DFT results

a mean-field microkinetic model on r2SCAN+rVV10//rev-vdW-DF2 (worse than guessing on published processes) run on thermal ALD of PtSi on Si-terminated PtSi(011) (axes b < a < c) from PtCl2(CO)2, then Si3H8, doses: 10 Pa for 2 s then 100 Pa for 10 s, with 5 s purges (remark: this model missed its lab check; growth from the precursor alone may be false; the model has no sink for the precursor's carbon, so any that stays limits growth; some by-products' volatility is assumed; saturation is unsure, as dense layers rebuild the surface; no growth of PtSi, with solid C favoured; that may be false, as this functional puts deposition too far uphill) finished: net growth per cycle (GPC) of Pt at 100 °C = 0.00 atoms/nm², net growth per cycle (GPC) of Si at 100 °C = 0.00 atoms/nm²